Simulation summary

1. MgInGaO4 (R3m): r²SCAN density 5.58 g/cm³, energy above competing phases 30 meV/atom, cohesive energy 4.87 eV/atom